Calculated properties

MACE-MPA-0 (machine-learned potential) gives orthorhombic Ni4CuPt3 (space group No. 25) (remark: without LO-TO splitting) a highest zone-center phonon frequency of 231 cm⁻¹.

r2SCAN meta-GGA predicts that a sheet of GeSeTe (in-plane strain: -0.5%, biaxial) (remark: without LO-TO splitting) has a highest zone-center phonon frequency of 245 cm⁻¹.

HSE06+D3(BJ) gives monoclinic C7H10O5 (space group No. 4) (at a pressure of 3 GPa) (remark: without LO-TO splitting) a highest zone-center phonon frequency of 3343 cm⁻¹.

r²SCAN+D3(BJ) predicts that C4H12CuN2O6 (space group C2/c) (remark: without LO-TO splitting) has a highest zone-center phonon frequency of 3510 cm⁻¹.